Relaxed structures from a DFT study of these cases:
- a 2-atom Mn cluster on TiN(111), with a full layer of F in the places of the next N
- a single Mn adatom on TiN(111), with a full layer of F in the places of the next N
- a 3-atom Mn cluster on TiN(111), with a full layer of F in the places of the next N
- a 4-atom Mn cluster on TiN(111), with a full layer of F in the places of the next N
- a 5-atom Mn cluster on TiN(111), with a full layer of F in the places of the next N
- a 6-atom Mn cluster on TiN(111), with a full layer of F in the places of the next N

They can include metastable forms and reference structures, such as a clean host or a free molecule. Learned potentials proposed many of the starting structures, and made any amorphous part.

A slab (F12Mn5N36O12Ti48, net moment 4 μB), relaxed in r2SCAN+rVV10 with the first 48 atoms held:
113
Lattice="10.3475 0 0 -5.1737 8.9612 0 0 0 27.9" pbc="T T F"
O 1.725 0 2
O 6.898 0 2
O -0.862 1.494 2
O 4.311 1.494 2
O 1.725 2.987 2
O 6.898 2.987 2
O -0.862 4.481 2
O 4.311 4.481 2
O -3.449 5.974 2
O 1.725 5.974 2
O -0.862 7.468 2
O 4.311 7.468 2
Ti 3.449 0 2.95
Ti 8.623 0 2.95
Ti 0.862 1.494 2.95
Ti 6.036 1.494 2.95
Ti -1.725 2.987 2.95
Ti 3.449 2.987 2.95
Ti 0.862 4.481 2.95
Ti 6.036 4.481 2.95
Ti -1.725 5.974 2.95
Ti 3.449 5.974 2.95
Ti -4.312 7.468 2.95
Ti 0.862 7.468 2.95
N 0 0 4.17
N 5.174 0 4.17
N 2.587 1.494 4.17
N 7.761 1.494 4.17
N 0 2.987 4.17
N 5.174 2.987 4.17
N -2.587 4.481 4.17
N 2.587 4.481 4.17
N 0 5.974 4.17
N 5.174 5.974 4.17
N -2.587 7.468 4.17
N 2.587 7.468 4.17
Ti 1.725 0 5.389
Ti 6.898 0 5.389
Ti -0.862 1.494 5.389
Ti 4.311 1.494 5.389
Ti 1.725 2.987 5.389
Ti 6.898 2.987 5.389
Ti -0.862 4.481 5.389
Ti 4.311 4.481 5.389
Ti -3.449 5.974 5.389
Ti 1.725 5.974 5.389
Ti -0.862 7.468 5.389
Ti 4.311 7.468 5.389
N 3.45 0.004 6.634
N 8.628 0.002 6.621
N 0.863 1.493 6.62
N 6.034 1.501 6.624
N -1.722 2.991 6.633
N 3.454 2.989 6.626
N 0.862 4.486 6.624
N 6.035 4.478 6.621
N -1.72 5.976 6.622
N 3.451 5.977 6.633
N -4.313 7.471 6.623
N 0.862 7.468 6.619
Ti 0.003 0.004 7.867
Ti 5.184 0.004 7.871
Ti 2.582 1.506 7.873
Ti 7.757 1.487 7.867
Ti 0.013 2.986 7.869
Ti 5.173 2.993 7.872
Ti 2.584 4.472 7.87
Ti 7.754 4.49 7.869
Ti 0.003 5.981 7.867
Ti 5.184 5.968 7.872
Ti -2.592 7.461 7.864
Ti 2.579 7.477 7.866
N 1.718 2.986 9.018
N -3.443 5.983 9.009
N 1.73 8.95 9.009
N 1.711 0.003 9.106
N -0.852 1.483 9.099
N 4.316 1.514 9.131
N 6.879 2.991 9.112
N -0.854 4.493 9.109
N 4.319 4.463 9.123
N 1.709 5.979 9.106
N -0.851 7.452 9.097
N 4.319 7.486 9.107
Ti 8.554 0.015 10.18
Ti 6.095 1.417 10.163
Ti 0.878 1.549 10.17
Ti 3.364 3 10.175
Ti 8.622 2.98 10.169
Ti 0.889 4.43 10.172
Ti 6.086 4.562 10.162
Ti -1.793 5.983 10.18
Ti 3.451 5.989 10.157
Ti -4.27 7.414 10.178
Ti 0.893 7.525 10.177
Ti -1.721 8.935 10.157
F 0.004 0.004 11.366
F 0.004 5.975 11.367
F 5.148 0.019 11.472
F 2.587 1.416 11.547
F 7.757 1.522 11.489
F -0.028 2.995 11.462
F 5.232 2.991 11.479
F 7.763 4.462 11.468
F 5.149 5.971 11.471
F 2.606 7.448 11.465
F -2.572 7.499 11.484
F 2.582 4.571 11.568
Mn 5.079 2.98 13.606
Mn 2.678 1.608 13.778
Mn 2.678 4.354 13.789
Mn 1.222 2.974 15.447
Mn 3.869 2.973 15.916

A slab (F12Mn5N36O12Ti48, net moment 5.4 μB), relaxed in r2SCAN+rVV10 with the first 48 atoms held:
113
Lattice="10.3475 0 0 -5.1737 8.9612 0 0 0 27.9" pbc="T T F"
O 1.725 0 2
O 6.898 0 2
O -0.862 1.494 2
O 4.311 1.494 2
O 1.725 2.987 2
O 6.898 2.987 2
O -0.862 4.481 2
O 4.311 4.481 2
O -3.449 5.974 2
O 1.725 5.974 2
O -0.862 7.468 2
O 4.311 7.468 2
Ti 3.449 0 2.95
Ti 8.623 0 2.95
Ti 0.862 1.494 2.95
Ti 6.036 1.494 2.95
Ti -1.725 2.987 2.95
Ti 3.449 2.987 2.95
Ti 0.862 4.481 2.95
Ti 6.036 4.481 2.95
Ti -1.725 5.974 2.95
Ti 3.449 5.974 2.95
Ti -4.312 7.468 2.95
Ti 0.862 7.468 2.95
N 0 0 4.17
N 5.174 0 4.17
N 2.587 1.494 4.17
N 7.761 1.494 4.17
N 0 2.987 4.17
N 5.174 2.987 4.17
N -2.587 4.481 4.17
N 2.587 4.481 4.17
N 0 5.974 4.17
N 5.174 5.974 4.17
N -2.587 7.468 4.17
N 2.587 7.468 4.17
Ti 1.725 0 5.389
Ti 6.898 0 5.389
Ti -0.862 1.494 5.389
Ti 4.311 1.494 5.389
Ti 1.725 2.987 5.389
Ti 6.898 2.987 5.389
Ti -0.862 4.481 5.389
Ti 4.311 4.481 5.389
Ti -3.449 5.974 5.389
Ti 1.725 5.974 5.389
Ti -0.862 7.468 5.389
Ti 4.311 7.468 5.389
N 3.448 0.002 6.622
N 8.622 0.004 6.623
N 0.865 1.497 6.635
N 6.042 1.496 6.624
N -1.724 2.986 6.622
N 3.448 2.992 6.625
N 0.868 4.483 6.626
N 6.038 4.484 6.634
N -1.726 5.978 6.623
N 3.448 5.973 6.623
N -4.308 7.469 6.625
N 0.864 7.471 6.634
Ti 5.165 0.012 7.865
Ti 2.599 1.499 7.876
Ti 7.767 1.496 7.871
Ti -0.004 2.998 7.869
Ti 5.167 2.98 7.867
Ti -2.574 4.479 7.866
Ti 2.591 4.482 7.871
Ti -0.008 5.971 7.87
Ti 5.164 5.981 7.872
Ti -2.583 7.473 7.866
Ti 2.597 7.468 7.87
Ti 5.168 8.955 7.864
N 4.312 1.488 9.017
N -0.87 4.479 9.012
N 4.315 7.474 9.009
N 6.905 0.013 9.115
N 9.463 1.495 9.098
N 1.739 3 9.137
N 6.907 2.975 9.105
N 4.296 4.486 9.113
N -3.44 5.992 9.109
N 1.733 5.958 9.111
N -0.875 7.466 9.098
N -3.434 8.956 9.109
Ti 3.492 0.031 10.163
Ti 0.833 1.476 10.154
Ti 5.98 1.5 10.169
Ti 3.51 2.937 10.166
Ti -1.701 3.041 10.171
Ti 0.776 4.498 10.17
Ti 6.042 4.491 10.162
Ti -1.682 5.919 10.179
Ti 3.496 6.051 10.169
Ti 0.861 7.456 10.164
Ti 5.965 7.481 10.181
Ti 3.495 8.903 10.181
F 7.758 1.499 11.384
F -2.579 7.475 11.377
F 0.018 0.037 11.496
F 2.547 1.476 11.515
F 2.587 4.507 11.456
F 7.738 4.479 11.478
F 0.016 6.002 11.497
F 5.188 5.956 11.475
F 2.56 7.467 11.476
F -0.008 2.964 11.597
F 5.231 3.024 11.587
F 0.036 8.922 11.592
Mn 2.59 4.404 13.721
Mn 5.093 0.139 13.779
Mn 2.663 1.607 13.753
Mn 4.947 2.928 13.77
Mn 0.294 3.005 13.761

A slab (F12Mn5N36O12Ti48, net moment 4.1 μB), relaxed in r2SCAN+rVV10 with the first 48 atoms held:
113
Lattice="10.3475 0 0 -5.1737 8.9612 0 0 0 27.9" pbc="T T F"
O 1.725 0 2
O 6.898 0 2
O -0.862 1.494 2
O 4.311 1.494 2
O 1.725 2.987 2
O 6.898 2.987 2
O -0.862 4.481 2
O 4.311 4.481 2
O -3.449 5.974 2
O 1.725 5.974 2
O -0.862 7.468 2
O 4.311 7.468 2
Ti 3.449 0 2.95
Ti 8.623 0 2.95
Ti 0.862 1.494 2.95
Ti 6.036 1.494 2.95
Ti -1.725 2.987 2.95
Ti 3.449 2.987 2.95
Ti 0.862 4.481 2.95
Ti 6.036 4.481 2.95
Ti -1.725 5.974 2.95
Ti 3.449 5.974 2.95
Ti -4.312 7.468 2.95
Ti 0.862 7.468 2.95
N 0 0 4.17
N 5.174 0 4.17
N 2.587 1.494 4.17
N 7.761 1.494 4.17
N 0 2.987 4.17
N 5.174 2.987 4.17
N -2.587 4.481 4.17
N 2.587 4.481 4.17
N 0 5.974 4.17
N 5.174 5.974 4.17
N -2.587 7.468 4.17
N 2.587 7.468 4.17
Ti 1.725 0 5.389
Ti 6.898 0 5.389
Ti -0.862 1.494 5.389
Ti 4.311 1.494 5.389
Ti 1.725 2.987 5.389
Ti 6.898 2.987 5.389
Ti -0.862 4.481 5.389
Ti 4.311 4.481 5.389
Ti -3.449 5.974 5.389
Ti 1.725 5.974 5.389
Ti -0.862 7.468 5.389
Ti 4.311 7.468 5.389
N 8.621 0.003 6.623
N 0.864 1.494 6.636
N 6.041 1.494 6.624
N 3.447 2.991 6.626
N 8.621 2.984 6.624
N 0.867 4.482 6.626
N 6.036 4.48 6.636
N -1.726 5.977 6.623
N 3.446 5.97 6.626
N -4.309 7.467 6.624
N 0.862 7.468 6.636
N -1.727 8.96 6.625
Ti 5.167 0.013 7.865
Ti 2.597 1.499 7.879
Ti 7.763 1.492 7.875
Ti -0.003 2.999 7.868
Ti 5.166 2.977 7.868
Ti -2.575 4.481 7.866
Ti 2.587 4.477 7.871
Ti -0.008 5.968 7.877
Ti 5.166 5.98 7.877
Ti -2.587 7.468 7.864
Ti 2.598 7.469 7.868
Ti 5.167 8.952 7.866
N 4.312 1.491 9.01
N -0.869 4.481 9.007
N 4.316 7.475 9.004
N 6.905 0.014 9.109
N 9.464 1.492 9.105
N 1.739 3.001 9.13
N 6.904 2.971 9.11
N 4.293 4.483 9.12
N -3.439 5.992 9.104
N 1.73 5.956 9.115
N -0.877 7.464 9.106
N -3.436 8.951 9.111
Ti 3.496 0.042 10.17
Ti 0.84 1.482 10.156
Ti 5.97 1.486 10.178
Ti 3.501 2.926 10.174
Ti -1.695 3.051 10.177
Ti 0.772 4.482 10.175
Ti 6.048 4.494 10.162
Ti -1.692 5.907 10.184
Ti 3.494 6.062 10.175
Ti 0.866 7.466 10.168
Ti 5.962 7.469 10.182
Ti 3.485 8.892 10.184
F 7.759 1.495 11.371
F 2.578 4.511 11.441
F -2.581 7.473 11.369
F 0.014 0.028 11.475
F 2.538 1.467 11.521
F 7.73 4.473 11.484
F 5.185 5.949 11.474
F 0.018 5.998 11.479
F 2.554 7.461 11.488
F 0 2.956 11.563
F 5.234 3.021 11.561
F 0.027 8.919 11.582
Mn 2.67 4.332 13.708
Mn 4.99 0.203 13.811
Mn 2.69 1.617 13.793
Mn 0.272 2.845 13.815
Mn 4.983 2.917 13.78

A slab (F12Mn5N36O12Ti48, net moment 3.9 μB), relaxed in r2SCAN+rVV10 with the first 48 atoms held:
113
Lattice="10.3475 0 0 -5.1737 8.9612 0 0 0 27.9" pbc="T T F"
O 1.725 0 2
O 6.898 0 2
O -0.862 1.494 2
O 4.311 1.494 2
O 1.725 2.987 2
O 6.898 2.987 2
O -0.862 4.481 2
O 4.311 4.481 2
O -3.449 5.974 2
O 1.725 5.974 2
O -0.862 7.468 2
O 4.311 7.468 2
Ti 3.449 0 2.95
Ti 8.623 0 2.95
Ti 0.862 1.494 2.95
Ti 6.036 1.494 2.95
Ti -1.725 2.987 2.95
Ti 3.449 2.987 2.95
Ti 0.862 4.481 2.95
Ti 6.036 4.481 2.95
Ti -1.725 5.974 2.95
Ti 3.449 5.974 2.95
Ti -4.312 7.468 2.95
Ti 0.862 7.468 2.95
N 0 0 4.17
N 5.174 0 4.17
N 2.587 1.494 4.17
N 7.761 1.494 4.17
N 0 2.987 4.17
N 5.174 2.987 4.17
N -2.587 4.481 4.17
N 2.587 4.481 4.17
N 0 5.974 4.17
N 5.174 5.974 4.17
N -2.587 7.468 4.17
N 2.587 7.468 4.17
Ti 1.725 0 5.389
Ti 6.898 0 5.389
Ti -0.862 1.494 5.389
Ti 4.311 1.494 5.389
Ti 1.725 2.987 5.389
Ti 6.898 2.987 5.389
Ti -0.862 4.481 5.389
Ti 4.311 4.481 5.389
Ti -3.449 5.974 5.389
Ti 1.725 5.974 5.389
Ti -0.862 7.468 5.389
Ti 4.311 7.468 5.389
N 3.448 0.004 6.624
N 0.866 1.494 6.624
N 6.036 1.494 6.636
N -1.727 2.99 6.624
N 3.448 2.985 6.624
N 0.863 4.481 6.636
N 6.039 4.48 6.625
N -1.727 5.971 6.624
N 3.447 5.977 6.625
N -4.311 7.468 6.636
N 0.866 7.467 6.624
N 3.448 8.958 6.624
Ti 10.34 0.011 7.87
Ti 2.589 1.496 7.87
Ti 7.774 1.494 7.871
Ti -0.006 2.975 7.87
Ti 5.168 2.997 7.871
Ti 2.599 4.48 7.87
Ti 7.759 4.481 7.87
Ti -0.007 5.986 7.87
Ti 5.168 5.963 7.87
Ti -2.574 7.466 7.87
Ti 2.588 7.467 7.87
Ti -0.007 8.95 7.871
N -0.862 1.494 9.016
N 4.312 4.48 9.003
N -0.862 7.468 9.016
N 1.737 0.021 9.1
N 4.296 1.502 9.115
N 1.739 2.978 9.113
N 6.899 3.004 9.116
N -0.887 4.481 9.099
N 1.739 5.984 9.115
N 6.9 5.957 9.113
N 4.296 7.46 9.114
N 1.737 8.941 9.1
Ti 8.662 0.06 10.181
Ti 0.79 1.499 10.18
Ti 6.049 1.47 10.158
Ti 8.658 2.924 10.181
Ti 3.484 3.049 10.184
Ti 0.834 4.479 10.155
Ti 5.965 4.484 10.185
Ti 3.487 5.913 10.183
Ti -1.692 6.038 10.18
Ti -4.299 7.489 10.155
Ti 0.79 7.466 10.181
Ti -1.684 8.901 10.181
F 2.591 1.504 11.372
F 7.749 4.482 11.372
F 2.594 7.456 11.373
F 5.192 0.023 11.477
F 7.733 1.49 11.475
F 0.013 3.014 11.476
F 0.01 5.948 11.471
F -2.616 7.47 11.474
F -5.155 8.94 11.471
F 5.237 2.88 11.593
F 2.454 4.476 11.587
F 5.246 6.088 11.591
Mn 5.051 3.196 13.683
Mn 2.684 4.526 13.677
Mn 5.082 5.911 13.68
Mn 3.011 6.723 15.119
Mn 4.277 4.529 15.771

A slab (F12Mn5N36O12Ti48, net moment 3.9 μB), relaxed in r2SCAN+rVV10 with the first 48 atoms held:
113
Lattice="10.3475 0 0 -5.1737 8.9612 0 0 0 27.9" pbc="T T F"
O 1.725 0 2
O 6.898 0 2
O -0.862 1.494 2
O 4.311 1.494 2
O 1.725 2.987 2
O 6.898 2.987 2
O -0.862 4.481 2
O 4.311 4.481 2
O -3.449 5.974 2
O 1.725 5.974 2
O -0.862 7.468 2
O 4.311 7.468 2
Ti 3.449 0 2.95
Ti 8.623 0 2.95
Ti 0.862 1.494 2.95
Ti 6.036 1.494 2.95
Ti -1.725 2.987 2.95
Ti 3.449 2.987 2.95
Ti 0.862 4.481 2.95
Ti 6.036 4.481 2.95
Ti -1.725 5.974 2.95
Ti 3.449 5.974 2.95
Ti -4.312 7.468 2.95
Ti 0.862 7.468 2.95
N 0 0 4.17
N 5.174 0 4.17
N 2.587 1.494 4.17
N 7.761 1.494 4.17
N 0 2.987 4.17
N 5.174 2.987 4.17
N -2.587 4.481 4.17
N 2.587 4.481 4.17
N 0 5.974 4.17
N 5.174 5.974 4.17
N -2.587 7.468 4.17
N 2.587 7.468 4.17
Ti 1.725 0 5.389
Ti 6.898 0 5.389
Ti -0.862 1.494 5.389
Ti 4.311 1.494 5.389
Ti 1.725 2.987 5.389
Ti 6.898 2.987 5.389
Ti -0.862 4.481 5.389
Ti 4.311 4.481 5.389
Ti -3.449 5.974 5.389
Ti 1.725 5.974 5.389
Ti -0.862 7.468 5.389
Ti 4.311 7.468 5.389
N 3.449 0.001 6.636
N 8.626 0 6.622
N 0.862 1.491 6.624
N 6.033 1.5 6.626
N -1.724 2.987 6.636
N 3.454 2.987 6.627
N 0.862 4.484 6.624
N 6.033 4.475 6.625
N -1.721 5.974 6.622
N 3.449 5.973 6.636
N 0.86 7.466 6.624
N 6.034 7.47 6.624
Ti 0.001 0 7.866
Ti 5.183 0.005 7.873
Ti 2.583 1.504 7.873
Ti 7.755 1.485 7.87
Ti 0.01 2.987 7.87
Ti 5.169 2.988 7.877
Ti -2.593 4.49 7.87
Ti 2.583 4.47 7.872
Ti 0.001 5.976 7.867
Ti 5.183 5.969 7.873
Ti -2.593 7.459 7.869
Ti 2.58 7.476 7.869
N 1.719 2.987 9.01
N -3.444 5.984 9.004
N 1.73 8.951 9.004
N 1.708 0 9.109
N -0.853 1.481 9.103
N 4.315 1.516 9.133
N 6.879 2.988 9.116
N -0.853 4.494 9.105
N 4.316 4.459 9.13
N 1.708 5.975 9.109
N -0.854 7.449 9.1
N 4.32 7.486 9.103
Ti 8.55 0.007 10.182
Ti 6.091 1.408 10.17
Ti 0.88 1.553 10.173
Ti -1.723 2.985 10.171
Ti 3.358 2.991 10.185
Ti 0.885 4.422 10.174
Ti 6.09 4.567 10.17
Ti -1.797 5.972 10.182
Ti 3.454 5.994 10.157
Ti -4.276 7.406 10.18
Ti 0.895 7.53 10.18
Ti -1.719 8.937 10.156
F 0.002 0.003 11.367
F 0.002 5.972 11.367
F 5.143 0.006 11.478
F 7.762 1.52 11.481
F -0.026 2.988 11.48
F 5.242 2.988 11.472
F 7.763 4.456 11.478
F 5.143 5.97 11.478
F 2.602 7.441 11.473
F -2.572 7.496 11.477
F 2.561 1.386 11.582
F 2.56 4.591 11.588
Mn 5.015 2.985 13.584
Mn 2.694 1.597 13.686
Mn 2.693 4.37 13.691
Mn 1.023 2.98 15.206
Mn 3.581 2.98 15.745

A slab (F12Mn5N36O12Ti48, net moment 2.8 μB), relaxed in r2SCAN+rVV10 with the first 48 atoms held:
113
Lattice="10.3475 0 0 -5.1737 8.9612 0 0 0 27.9" pbc="T T F"
O 1.725 0 2
O 6.898 0 2
O -0.862 1.494 2
O 4.311 1.494 2
O 1.725 2.987 2
O 6.898 2.987 2
O -0.862 4.481 2
O 4.311 4.481 2
O -3.449 5.974 2
O 1.725 5.974 2
O -0.862 7.468 2
O 4.311 7.468 2
Ti 3.449 0 2.95
Ti 8.623 0 2.95
Ti 0.862 1.494 2.95
Ti 6.036 1.494 2.95
Ti -1.725 2.987 2.95
Ti 3.449 2.987 2.95
Ti 0.862 4.481 2.95
Ti 6.036 4.481 2.95
Ti -1.725 5.974 2.95
Ti 3.449 5.974 2.95
Ti -4.312 7.468 2.95
Ti 0.862 7.468 2.95
N 0 0 4.17
N 5.174 0 4.17
N 2.587 1.494 4.17
N 7.761 1.494 4.17
N 0 2.987 4.17
N 5.174 2.987 4.17
N -2.587 4.481 4.17
N 2.587 4.481 4.17
N 0 5.974 4.17
N 5.174 5.974 4.17
N -2.587 7.468 4.17
N 2.587 7.468 4.17
Ti 1.725 0 5.389
Ti 6.898 0 5.389
Ti -0.862 1.494 5.389
Ti 4.311 1.494 5.389
Ti 1.725 2.987 5.389
Ti 6.898 2.987 5.389
Ti -0.862 4.481 5.389
Ti 4.311 4.481 5.389
Ti -3.449 5.974 5.389
Ti 1.725 5.974 5.389
Ti -0.862 7.468 5.389
Ti 4.311 7.468 5.389
N 3.44 0.005 6.616
N 0.867 1.485 6.62
N 6.031 1.493 6.63
N 3.463 2.988 6.62
N 8.617 2.975 6.618
N 0.876 4.478 6.616
N 6.033 4.482 6.628
N -1.731 5.983 6.604
N 3.452 5.978 6.632
N -4.313 7.478 6.617
N 0.865 7.467 6.625
N 3.442 8.952 6.623
Ti -0.002 2.987 7.828
Ti -2.563 4.485 7.822
Ti -0.016 5.953 7.822
Ti 5.184 5.986 7.842
Ti -0.012 8.952 7.833
Ti 10.317 0.001 7.856
Ti 2.601 1.52 7.862
Ti 7.756 1.464 7.858
Ti 5.177 3.011 7.885
Ti 2.615 4.466 7.853
Ti -2.592 7.468 7.856
Ti 2.564 7.48 7.888
N 1.712 0.009 9.028
N -0.889 4.531 9.023
N -0.857 7.457 9.029
N 4.314 1.511 9.078
N 9.467 1.471 9.097
N 1.759 2.993 9.088
N 6.871 2.988 9.083
N 4.302 4.421 9.132
N 1.735 5.992 9.082
N 6.897 5.971 9.051
N 4.299 7.477 9.09
N 1.782 8.941 9.128
Ti -1.692 3.038 10.087
Ti 0.81 4.465 10.086
Ti 5.993 1.35 10.227
Ti 0.883 1.482 10.169
Ti 3.596 5.942 10.24
Ti -1.756 6.047 10.194
Ti -4.295 7.493 10.198
Ti 0.798 7.533 10.241
Ti -1.749 8.947 10.159
Ti 6.01 4.565 10.252
Ti 3.572 8.924 10.445
Ti 3.427 2.855 10.452
F 7.757 1.738 11.274
F 2.387 4.589 11.277
F 5.437 2.88 11.357
F -0.054 3.071 11.384
F -2.525 4.453 11.378
F 0.013 5.888 11.381
F 2.496 7.185 11.358
F 6.25 0.014 11.902
F 4.645 4.971 11.859
Mn 2.395 1.23 12.428
F 8.762 0.051 12.533
Mn -2.716 7.524 12.495
Mn 0.286 0.114 12.629
F 3.288 2.842 12.577
Mn -0.684 8.896 12.604
Mn 5.256 6.592 12.698
F -3.425 6.129 13.682

A slab (F12Mn5N36O12Ti48, net moment 4.1 μB), relaxed in RPBE with the first 48 atoms held:
113
Lattice="10.3475 0 0 -5.1737 8.9612 0 0 0 27.9" pbc="T T F"
O 1.725 0 2
O 6.898 0 2
O -0.862 1.494 2
O 4.311 1.494 2
O 1.725 2.987 2
O 6.898 2.987 2
O -0.862 4.481 2
O 4.311 4.481 2
O -3.449 5.974 2
O 1.725 5.974 2
O -0.862 7.468 2
O 4.311 7.468 2
Ti 3.449 0 2.95
Ti 8.623 0 2.95
Ti 0.862 1.494 2.95
Ti 6.036 1.494 2.95
Ti -1.725 2.987 2.95
Ti 3.449 2.987 2.95
Ti 0.862 4.481 2.95
Ti 6.036 4.481 2.95
Ti -1.725 5.974 2.95
Ti 3.449 5.974 2.95
Ti -4.312 7.468 2.95
Ti 0.862 7.468 2.95
N 0 0 4.17
N 5.174 0 4.17
N 2.587 1.494 4.17
N 7.761 1.494 4.17
N 0 2.987 4.17
N 5.174 2.987 4.17
N -2.587 4.481 4.17
N 2.587 4.481 4.17
N 0 5.974 4.17
N 5.174 5.974 4.17
N -2.587 7.468 4.17
N 2.587 7.468 4.17
Ti 1.725 0 5.389
Ti 6.898 0 5.389
Ti -0.862 1.494 5.389
Ti 4.311 1.494 5.389
Ti 1.725 2.987 5.389
Ti 6.898 2.987 5.389
Ti -0.862 4.481 5.389
Ti 4.311 4.481 5.389
Ti -3.449 5.974 5.389
Ti 1.725 5.974 5.389
Ti -0.862 7.468 5.389
Ti 4.311 7.468 5.389
N 8.621 0.004 6.659
N 0.863 1.494 6.668
N 6.04 1.493 6.659
N 3.447 2.991 6.658
N 8.622 2.984 6.658
N 0.866 4.481 6.658
N 6.036 4.481 6.669
N -1.727 5.975 6.659
N 3.447 5.973 6.658
N -4.308 7.468 6.659
N 0.862 7.468 6.669
N -1.727 8.958 6.658
Ti 5.165 0.01 7.919
Ti 2.598 1.493 7.922
Ti 7.76 1.494 7.931
Ti -0.006 2.998 7.918
Ti 5.165 2.977 7.916
Ti -2.575 4.476 7.921
Ti 2.59 4.483 7.926
Ti -0.008 5.965 7.922
Ti 5.165 5.983 7.922
Ti -2.584 7.466 7.924
Ti 2.598 7.471 7.919
Ti 5.168 8.951 7.919
N 4.311 1.494 9.092
N -0.862 4.48 9.094
N 4.312 7.468 9.094
N 6.898 0.017 9.192
N 9.472 1.494 9.184
N 1.739 2.997 9.187
N 6.9 2.973 9.191
N 4.298 4.483 9.185
N -3.445 5.982 9.185
N 1.73 5.965 9.183
N -0.876 7.466 9.186
N -3.436 8.951 9.186
Ti 3.48 0.055 10.275
Ti 0.856 1.493 10.272
Ti 5.973 1.497 10.277
Ti 3.482 2.933 10.275
Ti -1.685 3.046 10.278
Ti 0.792 4.476 10.279
Ti 6.037 4.49 10.267
Ti -1.689 5.915 10.278
Ti 3.483 6.035 10.278
Ti 0.864 7.456 10.265
Ti 5.967 7.473 10.278
Ti 3.487 8.902 10.277
F 7.744 1.494 11.537
F 2.596 4.475 11.527
F -2.58 7.471 11.525
F 0.007 0.017 11.623
F 2.582 1.497 11.631
F 0.009 2.971 11.624
F 7.729 4.474 11.631
F 0.012 5.994 11.629
F 5.186 5.954 11.626
F 2.558 7.475 11.633
F 5.185 3.031 11.812
F 0.02 8.918 11.763
Mn 5.402 0.231 14.013
Mn 5.212 2.902 13.97
Mn 4.795 1.549 16.03
Mn 4.736 4.111 16.235
Mn 4.054 2.345 18.284

A slab (F12Mn5N36O12Ti48, net moment 3.9 μB), relaxed in PBEsol with the first 48 atoms held:
113
Lattice="10.3475 0 0 -5.1737 8.9612 0 0 0 27.9" pbc="T T F"
O 1.725 0 2
O 6.898 0 2
O -0.862 1.494 2
O 4.311 1.494 2
O 1.725 2.987 2
O 6.898 2.987 2
O -0.862 4.481 2
O 4.311 4.481 2
O -3.449 5.974 2
O 1.725 5.974 2
O -0.862 7.468 2
O 4.311 7.468 2
Ti 3.449 0 2.95
Ti 8.623 0 2.95
Ti 0.862 1.494 2.95
Ti 6.036 1.494 2.95
Ti -1.725 2.987 2.95
Ti 3.449 2.987 2.95
Ti 0.862 4.481 2.95
Ti 6.036 4.481 2.95
Ti -1.725 5.974 2.95
Ti 3.449 5.974 2.95
Ti -4.312 7.468 2.95
Ti 0.862 7.468 2.95
N 0 0 4.17
N 5.174 0 4.17
N 2.587 1.494 4.17
N 7.761 1.494 4.17
N 0 2.987 4.17
N 5.174 2.987 4.17
N -2.587 4.481 4.17
N 2.587 4.481 4.17
N 0 5.974 4.17
N 5.174 5.974 4.17
N -2.587 7.468 4.17
N 2.587 7.468 4.17
Ti 1.725 0 5.389
Ti 6.898 0 5.389
Ti -0.862 1.494 5.389
Ti 4.311 1.494 5.389
Ti 1.725 2.987 5.389
Ti 6.898 2.987 5.389
Ti -0.862 4.481 5.389
Ti 4.311 4.481 5.389
Ti -3.449 5.974 5.389
Ti 1.725 5.974 5.389
Ti -0.862 7.468 5.389
Ti 4.311 7.468 5.389
N 3.449 0 6.612
N 8.622 0.001 6.611
N 0.864 1.494 6.613
N 6.036 1.495 6.615
N -1.724 2.985 6.613
N 3.45 2.989 6.613
N 0.864 4.481 6.613
N 6.037 4.48 6.615
N -1.725 5.973 6.611
N 3.447 5.975 6.613
N -4.312 7.467 6.612
N 0.861 7.468 6.615
Ti 5.17 0.004 7.848
Ti 0.001 2.988 7.846
Ti 5.17 2.986 7.849
Ti -2.582 4.477 7.848
Ti 2.59 4.481 7.849
Ti -2.585 7.465 7.843
Ti 2.587 7.472 7.848
Ti 5.17 8.959 7.845
Ti 2.594 1.498 7.852
Ti 7.762 1.492 7.853
Ti -0.005 5.973 7.851
Ti 5.169 5.974 7.85
N -0.865 4.479 9.041
N -3.446 5.979 9.049
N -0.861 7.463 9.049
N 4.312 7.471 9.038
N 1.726 0.001 9.051
N 6.897 0.001 9.059
N 4.312 1.496 9.057
N 9.477 1.493 9.051
N 1.728 2.99 9.062
N 6.899 2.983 9.066
N 4.311 4.482 9.061
N 1.723 5.971 9.061
Ti 0.848 1.487 10.113
Ti 6.041 1.485 10.121
Ti -1.716 2.995 10.127
Ti 3.445 2.983 10.112
Ti 0.837 4.481 10.12
Ti 6.046 4.504 10.114
Ti -1.719 5.969 10.124
Ti 3.464 5.996 10.12
Ti 0.863 7.459 10.123
Ti 6.024 7.469 10.123
Ti -1.725 8.951 10.109
Ti 3.458 8.951 10.126
F 0.002 0.007 11.4
F 2.581 1.473 11.377
F 7.758 1.496 11.397
F 2.567 4.517 11.447
F 7.756 4.478 11.403
F 0.005 5.974 11.411
F 5.178 5.973 11.404
F -2.582 7.47 11.386
F 2.581 7.465 11.404
F 0.007 2.972 11.486
F 5.239 3.016 11.517
F -0.024 8.935 11.523
Mn 4.739 2.985 13.576
Mn 4.595 0.418 13.665
Mn 0.612 2.549 13.837
Mn 2.664 4.269 13.845
Mn 2.881 1.825 14.248
